formula, space group, functional, result
CuSi2O5, "Pbam, orthorhombic", r2SCAN+U+rVV10, mass density 3.57 g/cc
Na7InCl8, "P4/mmm, tetragonal", r2SCAN+rVV10, mass density 2.50 g/cc; E_compound − E_competing phases 44 meV per atom; cohesive energy E_c 3.28 eV per atom
ScTi2Mo2Ru2, "R-3m, rhombohedral", r²SCAN, mass density 8.17 g/cc; E_compound − E_competing phases 56 meV per atom; cohesive energy E_c 5.78 eV per atom; density of states at the Fermi energy 0.44 per eV per atom
RuIrSb2Te2, "P2_1/c, monoclinic", r²SCAN, mass density 9.77 g/cc; E_compound − E_competing phases 78 meV per atom; cohesive energy E_c 4.19 eV per atom